Compound	Symmetry	Case	Theory	Remark	Result
gas-phase dissociative electron attachment e⁻ + AlCl3(NMe3) → AlCl3⁻ + NMe3	-	-	CCSD(T)//ωB97X-D3(BJ)	not checked against measurements	thermochemical threshold energy at 0 K 0.60 eV
O vacancy in the near-interface region of amorphous SiO2 on a single MoS2 layer	-	d = 7.5 Å from interface 1 into a-SiO2, local coordination 2 × Si	TASK	one site in one model; includes a wider rearrangement of the stack; not converged with the cell's size; the same calculation in HSE06 missed its lab check	effective correlation energy U (charge +1) -2.44 eV
hexagonal lanthanum oxide	P-3m1, trigonal	C_{O}, spin-polarized, total moment 0 μB at charge state +4 and 1 μB at charge state +3, not the lowest-energy structure but a metastable one at charge state +3	HSE06 hybrid DFT	it has rearranged away from the named sites; one charge is never the lowest (negative U); an unsure charge correction; such energies were too low in their lab check	vertical emission energy if radiative (electron capture at charge +4) 0.58 eV; vertical photoionization energy (electron release from charge +3) 3.33 eV
vanadium disilicide (VSi2)	P6222, hexagonal	freestanding 0.82-nm-diameter nanowire oriented along the [0001] direction, V9Si18 per period, 27 atoms in total	PBEsol on rescaled r2SCAN geometries	another spin state competes	largest atomic magnetic moment 1.00 μB; lowest atomic magnetic moment (negative if opposed to the largest) -0.67 μB; net sum of the atomic magnetic moments (per 27-atom cell) 1.09 μB
non-crystalline ZrSiO4	-	one N2 molecule, lowest-energy interstitial site of one cell, centre 2.47 Å from the nearest pristine host atom, shortest contact with the host N···O 2.62 Å, static configuration	r2SCAN+rVV10	a learned potential made the glass	harmonic wavenumber of the guest with the glass held still (highest mode) 2490 cm-1; harmonic wavenumber of the guest with the glass held still (2nd highest mode) 250 cm-1; harmonic wavenumber of the guest with the glass held still (3rd highest mode) 220 cm-1; harmonic wavenumber of the guest with the glass held still (4th highest mode) 160 cm-1; harmonic wavenumber of the guest with the glass held still (5th highest mode) 130 cm-1; harmonic wavenumber of the guest with the glass held still (6th highest mode) 100 cm-1
substitutional F at the Se site in a freestanding 2H-WSe2 monolayer under a compressive biaxial strain of 2%	-	-	r2SCAN+rVV10	a lower bound, as the guest's own compounds aren't counted; not checked against measurements	formation energy when neutral (W-rich, with F from F2 gas) -1.52 eV; formation energy when neutral (Se-rich, with F from F2 gas) -0.73 eV
penetration of atomic sulfur into the silicon-terminated (10-12) surface of TaSi2	-	1.0 × 10¹⁴ S atoms/cm², from the preferred adsorption site to the preferred site up to 2.15 Å below the surface	BEEF-vdW + harmonic transition-state theory on rescaled rev-vdW-DF2 geometries and vibrations	not checked against measurements; a lower route may have been missed	log10 of the rate constant in s⁻¹ (200 °C) -52.8; log10 of the rate constant in s⁻¹ (300 °C) -41.4; log10 of the rate constant in s⁻¹ (400 °C) -33.3
a shorted capacitor of wurtzite Al0.67Sc0.33N (0001) on Pt(111) and under Ti(0001)	-	8 cation planes thick, ordered alloy with zigzag chains of the rarer cation, fcc Pt and hcp Ti strained to fit the film, single domain, polarized away from the top interface, planes counted from the interface that the polarization points away from	r2SCAN+rVV10	not checked against measurements; an electrode reconstructed; an interface reacted	mean cation Bader charge in cation plane 1 0.61 e; mean cation Bader charge in cation plane 2 2.22 e; mean cation Bader charge in cation plane 3 2.22 e; mean cation Bader charge in cation plane 4 2.22 e; mean cation Bader charge in cation plane 5 2.23 e; mean cation Bader charge in cation plane 6 2.23 e
O3 adsorbed on Ru(10-15) precovered with 1.2 dmbd per nm²	-	1.69 nm² cell, dmbd: 2,3-dimethylbutadiene	optB88-vdW//rev-vdW-DF2	the same calculation in rev-vdW-DF2 missed its lab check on clean surfaces; includes a transfer of charge that depends on the cell, and is probably overstated; an adsorbed state may be short-lived; only a state on top of the layer, and a chemisorbed one may have been missed; it may split as it lands	adsorption energy (negative if bound) -0.80 eV
MoF6* → MoF5* + F* on Cl-precovered, Si-terminated tetragonal MoSi2(112) (6.5 Cl/nm²)	-	1.24 nm² of surface per periodic cell	r2SCAN+rVV10//rev-vdW-DF2	the same calculation in rev-vdW-DF2 missed its lab check on clean surfaces' barriers; the surface itself rearranges; the layer rearranges into a higher form than its reference, and a lower one may exist; may include a further rebuilding of the surface; it binds differently on the clean surface; the clean surface's value is doubtful	energy of the transition state less that on the clean surface, both relative to the gas 1.48 eV
trinickel silicide (Ni3Si)	Pm-3m, cubic	antisite mixing between the sublattices, degree of long-range order 0.74 on a scale from 0 (random) to 1 (ordered), ferromagnetic initial guess	r2SCAN on PBEsol geometries	this functional tends to overestimate metals' moments	mean size of an atom's magnetic moment 0.08 μB; largest size of an atom's magnetic moment 0.86 μB
BPSG (Si28B6P4O75 model, Si:B:P = 14:3:2)	-	reaction Si-O + H2S → Si-SH + H-O of one molecule with one Si-O bond, at a typical Si–O–Si linkage of 136°, breaking bond 1.62 Å, target Si bonded to 4 O, leaving O to 2 Si	transition-state theory on r2SCAN+rVV10	not checked against measurements; the glass is a bond-switching model; may be several orders of magnitude too high; no tunnelling or back reaction	log10 of the rate constant in s⁻¹ (once the molecule is beside the bond, 25 °C) -15.8; log10 of the rate per bond in s⁻¹ (in equilibrium with the gas at 1 bar, 25 °C) -33.9
V_O + Cl near the Al2SiO5/GaN(0001) interface	-	interface 1 between GaN (Ga face, (0001)) and amorphous Al2SiO5, 0.8 Å into the Al2SiO5	r2SCAN meta-GGA	one site in one model; shallow levels aren't counted	stable charge across the gap of GaN 1 e
an α-In2Se3-type monolayer of GaInSe2Te (Se-Ga-Te-In-Se from the bottom)	-	the polar form is the one with its fourfold metal below, in a form with the polarity reversed, on its own relaxed lattice	DFT-LDA	not checked against measurements; rough, as the gap is nearly or fully closed; the gap closes away from the polar form, so it's sensitive to the k-mesh	energy relative to the polar form 204.40 meV per 5-atom cell
an O vacancy with added N near the interface of amorphous HfO2 on amorphous InGa3Zn2O8	-	5.8 Å into the amorphous HfO2 from interface 1	HSE06 hybrid DFT	one site in one model; a metastable level; the defect moves or rebonds away from this site; includes a wider rearrangement of the stack; this method missed its lab check	transition level above valence band of amorphous InGa3Zn2O8 (+3/+2) 2.12 eV; transition level above valence band of amorphous InGa3Zn2O8 (+1/0) 2.50 eV
palladium silicide (Pd2Si)	P-62m, hexagonal	Sn impurity, Δμ_i ≤ 0 and vacancy E_f ≥ 0 as the only bounds on the rich limits, no limits from other compounds	r2SCAN meta-GGA	not checked against measurements; a lower, disordered structure isn't counted; this route is in doubt	equilibrium activation energy of diffusion as an interstitial, from its most stable site (Pd-rich) 5.14 eV; equilibrium activation energy of diffusion as an interstitial, from its most stable site (Si-rich) 3.07 eV